C6Cl2N2S4 (P2_1/c, No. 14), (001) in-plane biaxial strain of -1.2%
functional: HSE06+D3
calculated minimum direct band gap: 1.569 eV
m_h* (harmonic average over directions): 4.137 m₀